PET-OMat-S (machine-learned potential) predicts that Y4Li2InGa (R-3m) has a frequency of the lowest Γ-point optical mode (negative values denote imaginary frequencies) of 74.15 cm-1.
LDA predicts that δ-TiH2 (uniaxial strain ε = -1% along [110]) has a frequency of the lowest Γ-point optical mode (negative values denote imaginary frequencies) of 1158 cm-1.
HSE06 gives RhCu3Al6 (P3m1) a frequency of the lowest Γ-point optical mode (negative values denote imaginary frequencies) of 85.36 cm-1.
PBEsol gives vacancy-ordered double perovskite Cs2HfBr6 a frequency of the lowest Γ-point optical mode (negative values denote imaginary frequencies) of 30.44 cm-1, an average high-frequency dielectric constant of 3.533, a n∞ (orientational average) of 1.879 and an optical anisotropy Δn (ne − no) of 0.000.